Crystal, Symmetry, Functional, R2SCAN gap without the coupling [eV]
ScInSnI6, P312, r²SCAN, 1.77
barium metavanadate (BaV2O6), P2_1/c, r²SCAN, 2.55
K6SrCl8, Fm-3m, r²SCAN, 6.05
BaSrAl4O8, P-31m, r²SCAN, 5.22
TlZnInS3, P2_1/m, r²SCAN, 1.78
Na2BiPaO6, R3, r²SCAN, 2.21
BiCu5S4, Pmmn, r²SCAN, 0.06
MgCl2·2H2O, C2/m, r²SCAN, 6.17
LiH2At, Cmcm, r²SCAN, 4.78
CdAu2F8, P4/mcc, r²SCAN, 2.35
La5C2I9, P-1, r²SCAN, 1.58
C24H24BN, I-42m, r²SCAN, 4.08